DFT results

## Al substituting for Ni at the coincidence interface of Si-terminated NiSi2(111) with Ta-terminated WC-type TaN(0001), one solute atom per 0.88 nm², matched at 7:12 surface cells, rotated by 10.9°, TaN strained by -1% and -1%
r2SCAN meta-GGA results
remark: not checked against measurements; an idealized interface, with no sites tried inside the TaN; the host has moments that may be an artifact; the conductor would break within itself first
free-surface segregation energy from a substitutional site in bulk NiSi2 (negative if bound) (solute on the TaN fracture surface): -0.91 eV